DFT results

Calculations on a surface Si atom (bonded to 3 N, and to C of the adsorbate; 0.2 Å below the adsorbate-free surface's top heavy atom) beside reacted SiMe3(NHSiMe3) (split into C5H16NSi2 (on N and Si) and CH3 (on Si)) on bare (0001)-oriented β-Si3N4 surface (coverage = 0.67/nm2) with r2SCAN on r2SCAN+rVV10 geometries (remark: the surface is metastable, as it has a lower form; other products may be lower) yield a Bader charge on Si in the ground state of 2.98 e and a net Bader charge of the core-ionized silicon atom, core-hole charge included of 2.61 e.